Calculations on SmPdTl (space group P-62m) with r2SCAN meta-GGA yield a (ρλ)_max (worst transport axis) of 30.7 ×10⁻¹⁶ Ω m². Calculations on SrIn4Ga3 (space group P4/mmm) with r2SCAN meta-GGA yield a (ρλ)_max (worst transport axis) of 41.4 ×10⁻¹⁶ Ω m². With r2SCAN meta-GGA, we obtain for Sr5Pd2In (space group I4/mcm) a (ρλ)_max (worst transport axis) of 60.4 ×10⁻¹⁶ Ω m². With r2SCAN meta-GGA, we obtain for Ta2Ga3Al3 (space group P-4m2) a (ρλ)_max (worst transport axis) of 74.4 ×10⁻¹⁶ Ω m². Calculations on ZrPd9Ga2 (space group P4/mmm) with r2SCAN meta-GGA yield a (ρλ)_max (worst transport axis) of 20.6 ×10⁻¹⁶ Ω m². With r2SCAN meta-GGA, we obtain for Ca2Au3Sb (space group Fmmm) a (ρλ)_max (worst transport axis) of 163 ×10⁻¹⁶ Ω m². Calculations on Ti2InGa (space group P4/mmm) with r2SCAN meta-GGA yield a (ρλ)_max (worst transport axis) of 14.3 ×10⁻¹⁶ Ω m². With r2SCAN meta-GGA, we obtain for CaPdZn2 (space group Pnma) a (ρλ)_max (worst transport axis) of 21.5 ×10⁻¹⁶ Ω m². With r2SCAN meta-GGA, we obtain for Sr2Zn7In (space group P-4m2) a (ρλ)_max (worst transport axis) of 18.5 ×10⁻¹⁶ Ω m². With r2SCAN meta-GGA, we obtain for Mn2Ni5Zn2 (space group C2/m) a (ρλ)_max (worst transport axis) of 53.4 ×10⁻¹⁶ Ω m². With r2SCAN meta-GGA, we obtain for HfTiAs2 (space group P-6m2) a (ρλ)_max (worst transport axis) of 40.7 ×10⁻¹⁶ Ω m². Calculations on SrNi2Sn2 (space group P4/nmm) with r2SCAN meta-GGA yield a (ρλ)_max (worst transport axis) of 31.0 ×10⁻¹⁶ Ω m². With r2SCAN meta-GGA, we obtain for ScWC2 (space group P6_3/mmc) a (ρλ)_max (worst transport axis) of 20.2 ×10⁻¹⁶ Ω m². Calculations on Zr7Ni3 (space group P6_3mc) with r2SCAN meta-GGA yield a (ρλ)_max (worst transport axis) of 30.6 ×10⁻¹⁶ Ω m². Calculations on La2Pt4As3P (space group P-4m2) with r2SCAN meta-GGA yield a (ρλ)_max (worst transport axis) of 49.1 ×10⁻¹⁶ Ω m². With r2SCAN meta-GGA, we obtain for BaV10S16 (space group P-1) a (ρλ)_max (worst transport axis) of 826 ×10⁻¹⁶ Ω m² and a current spin polarization of -32 %. With r2SCAN meta-GGA, we obtain for BaPd2Ag3 (space group P6/mmm) a (ρλ)_max (worst transport axis) of 18.3 ×10⁻¹⁶ Ω m². Calculations on LaAu2Al4 (space group Pnma) with r2SCAN meta-GGA yield a (ρλ)_max (worst transport axis) of 64.3 ×10⁻¹⁶ Ω m². With r2SCAN meta-GGA, we obtain for Zr2Ti4C3S3 (space group C2/c) a (ρλ)_max (worst transport axis) of 55.3 ×10⁻¹⁶ Ω m². With r2SCAN meta-GGA, we obtain for Sc3Nb2WC6 (space group C2/m) a (ρλ)_max (worst transport axis) of 18.2 ×10⁻¹⁶ Ω m². Calculations on Ti4Cr2In5 (space group P2/m) with r2SCAN meta-GGA yield a (ρλ)_max (worst transport axis) of 82.2 ×10⁻¹⁶ Ω m². Calculations on LaNi4Ge2 (space group I4/mcm) with r2SCAN meta-GGA yield a (ρλ)_max (worst transport axis) of 19.4 ×10⁻¹⁶ Ω m². Calculations on CaNiRhAs2 (space group I-4m2) with r2SCAN meta-GGA yield a (ρλ)_max (worst transport axis) of 13.4 ×10⁻¹⁶ Ω m². With r2SCAN+rVV10, we obtain for SrY4Te6 (space group Cmcm) a (ρλ)_max (worst transport axis) of 424 ×10⁻¹⁶ Ω m². Calculations on HfMnAu4 (space group P4/mmm) with r2SCAN meta-GGA yield a (ρλ)_max (worst transport axis) of 22.0 ×10⁻¹⁶ Ω m² and a current spin polarization of 29 %. Calculations on Hf2Ti3N4 (space group P-3m1) with r2SCAN meta-GGA yield a (ρλ)_max (worst transport axis) of 15.4 ×10⁻¹⁶ Ω m². Calculations on Ni2Zn3Sn2 (space group P6_3/mmc) with r2SCAN meta-GGA yield a (ρλ)_max (worst transport axis) of 22.2 ×10⁻¹⁶ Ω m². With r2SCAN meta-GGA, we obtain for Sr3Cu4Ga4 (space group Immm) a (ρλ)_max (worst transport axis) of 33.5 ×10⁻¹⁶ Ω m². Calculations on Sc5MgAg4 (space group P4/mmm) with r2SCAN meta-GGA yield a (ρλ)_max (worst transport axis) of 13.7 ×10⁻¹⁶ Ω m². With r2SCAN meta-GGA, we obtain for BaMgAg2 (space group R-3m) a (ρλ)_max (worst transport axis) of 26.0 ×10⁻¹⁶ Ω m². Calculations on Y2IrSe (space group R-3m) with r2SCAN meta-GGA yield a (ρλ)_max (worst transport axis) of 18.7 ×10⁻¹⁶ Ω m². Calculations on YPt2Zn2 (space group I4/mmm) with r2SCAN meta-GGA yield a (ρλ)_max (worst transport axis) of 12.6 ×10⁻¹⁶ Ω m².